Calculated properties

RuPt5 (space group C2/m) / r²SCAN / formation energy from the elements: 0.01 eV per atom